DFT results

r²SCAN predicts that a Zn atom (bonded to 4 O; 3.02 Å from the defect) at an O vacancy holding one H (charge -1; as H on metal; the missing O was bonded to 2 Ga and 1 Zn; nearest metals Ga at 1.4 Å, Ga at 1.4 Å, Zn at 1.9 Å, Ga at 3.8 Å and In at 3.8 Å) in amorphous InGaZnO4 of low density (5.24 g/cm³) (remark: such values missed their lab check; a learned potential made the glass; metals trap two of the electrons, and in HSE06 such forms are almost never as stable as charge +1; the sign means little, as η is near 1) has a nuclear quadrupole coupling constant C_Q of ⁶⁷Zn of 24.0 MHz and an EFG tensor asymmetry of 0.91.
LAK on r²SCAN geometries predicts that a Zn atom (bonded to 4 O; 2.87 Å from the defect) at interstitial H (charge -1; as H on metal; nearest metals Zn at 1.6 Å, Zn at 1.7 Å, Zn at 2.9 Å, Ga at 3.2 Å and In at 3.5 Å) in amorphous 1:1:4 indium-gallium-zinc oxide (remark: such values missed their lab check; a learned potential made the glass; usually not the lowest form at this charge; includes a lasting rearrangement of the glass) has a nuclear quadrupole coupling constant C_Q of ⁶⁷Zn of -34.5 MHz.
HSE06 on r²SCAN geometries predicts that a Zn atom (bonded to 4 O; 3.51 Å from the defect) at an O vacancy holding one H (charge +1; as H on metal; the missing O was bonded to 3 Ga; nearest metals Ga at 1.7 Å, Ga at 2.0 Å, Ga at 2.2 Å, Ga at 3.5 Å and Ga at 3.5 Å) in amorphous 1:3:2 indium-gallium-zinc oxide (remark: such values missed their lab check; a learned potential made the glass) has a nuclear quadrupole coupling constant C_Q of ⁶⁷Zn of 25.3 MHz.
LAK on r²SCAN geometries predicts that a Zn atom (bonded to 4 O; 3.52 Å from the defect) at an O vacancy holding one H (charge +1; as H on metal; the missing O was bonded to 4 Zn; nearest metals Zn at 1.8 Å, Zn at 1.9 Å, Zn at 1.9 Å, Zn at 2.7 Å and Ga at 3.8 Å) in amorphous gallium-zinc oxide (1:5 Ga:Zn) (remark: such values missed their lab check; a learned potential made the glass) has a nuclear quadrupole coupling constant C_Q of ⁶⁷Zn of 31.8 MHz.
r²SCAN gives a Zn atom (bonded to 4 O at 1.95 to 2.02 Å) in amorphous indium-zinc oxide (1:2 In:Zn) (melt-quench model no. 1, without defects) (remark: such values missed their lab check; a learned potential made the glass) a nuclear quadrupole coupling constant C_Q of ⁶⁷Zn of 15.5 MHz and an EFG tensor asymmetry of 0.82.
r²SCAN predicts that a Zn atom (bonded to 4 O; 2.35 Å from the defect) at interstitial H (charge +1; as a hydroxyl; nearest metals Zn at 2.3 Å, Zn at 2.3 Å, Zn at 2.5 Å, In at 2.6 Å and In at 2.7 Å) in amorphous In-Ga-Zn oxide (In:Ga:Zn = 3:1:2) (remark: such values missed their lab check; a learned potential made the glass; the sign means little, as η is near 1) has a nuclear quadrupole coupling constant C_Q of ⁶⁷Zn of -23.2 MHz and an EFG tensor asymmetry of 0.93.
LAK on r²SCAN geometries predicts that a Zn atom (bonded to 5 O; 3.93 Å from the defect) at an O vacancy (charge 0; the missing O was bonded to 2 In and 2 Zn; nearest metals Zn at 1.7 Å, In at 1.8 Å, In at 2.5 Å, Zn at 2.6 Å and Zn at 3.5 Å) in amorphous 1:1:2 indium-gallium-zinc oxide (remark: such values missed their lab check; a learned potential made the glass) has a nuclear quadrupole coupling constant C_Q of ⁶⁷Zn of -20.9 MHz.
HSE06 on r²SCAN geometries predicts that a Zn atom (bonded to 4 O; 3.98 Å from the defect) at interstitial H (charge -1; as H on metal; nearest metals Zn at 1.6 Å, Zn at 1.8 Å, Zn at 1.8 Å, Zn at 2.5 Å and Zn at 3.3 Å) in amorphous indium-zinc oxide (1:3 In:Zn) (remark: such values missed their lab check; a learned potential made the glass; usually not the lowest form at this charge) has a nuclear quadrupole coupling constant C_Q of ⁶⁷Zn of 23.7 MHz.
LAK on r²SCAN geometries predicts that a Zn atom (bonded to 3 O; to 4 O without the defect; 2.29 Å from the defect) at an O vacancy holding one H (charge -1; as H on metal; the missing O was bonded to 1 In, 1 Ga and 2 Zn; nearest metals Ga at 1.9 Å, Zn at 2.0 Å, Zn at 2.3 Å, In at 2.9 Å and Zn at 3.5 Å) in amorphous 1:3:6 indium-gallium-zinc oxide (remark: such values missed their lab check; a learned potential made the glass; it may ionize in a larger cell; metals trap two of the electrons, and in HSE06 such forms are almost never as stable as charge +1) has a nuclear quadrupole coupling constant C_Q of ⁶⁷Zn of 50.0 MHz.
HSE06 on r²SCAN geometries predicts that a Zn atom (bonded to 6 O at 2.02 to 2.31 Å) in amorphous 2:2:1 indium-gallium-zinc oxide (melt-quench model no. 6, without defects) (remark: such values missed their lab check; a learned potential made the glass; the sign means little, as η is near 1) has a nuclear quadrupole coupling constant C_Q of ⁶⁷Zn of 15.7 MHz.
HSE06 on r²SCAN geometries gives a Zn atom (bonded to 4 O; 3.56 Å from the defect) at an O vacancy holding two H (charge 0; as two H on metals; the missing O was bonded to 2 In and 1 Ga; nearest metals Ga at 1.8 Å, In at 2.1 Å, Zn at 3.0 Å, In at 3.2 Å and Zn at 3.4 Å) in amorphous 5:1:6 indium-gallium-zinc oxide (remark: such values missed their lab check; a learned potential made the glass; includes a lasting rearrangement of the glass) a nuclear quadrupole coupling constant C_Q of ⁶⁷Zn of 17.8 MHz.
r²SCAN gives a Zn atom (bonded to 3 O; 3.24 Å from the defect) at interstitial H (charge +1; as a hydroxyl; nearest metals Ga at 2.4 Å, In at 2.6 Å, In at 2.7 Å, In at 2.8 Å and In at 3.1 Å) in amorphous 2:1:3 indium-gallium-zinc oxide (remark: such values missed their lab check; a learned potential made the glass) a nuclear quadrupole coupling constant C_Q of ⁶⁷Zn of 54.5 MHz and an EFG tensor asymmetry of 0.24.
HSE06 on r²SCAN geometries gives a Zn atom (bonded to 5 O; 3.81 Å from the defect) at interstitial H (charge -1; as a hydroxyl; nearest metals In at 2.3 Å, In at 2.5 Å, Zn at 2.5 Å, In at 2.6 Å and In at 2.8 Å) in amorphous 4:2:3 indium-gallium-zinc oxide (remark: such values missed their lab check; a learned potential made the glass; metals trap two of the electrons, and in HSE06 such forms are almost never as stable as charge +1) a nuclear quadrupole coupling constant C_Q of ⁶⁷Zn of -16.0 MHz.